DFT results

KNaPdH₄ in I4̄m2, tetragonal by DFT-r2SCAN => energy of mixing from Na2PdH4 and K2PdH4 in the I4/mmm structure 28.38 meV/atom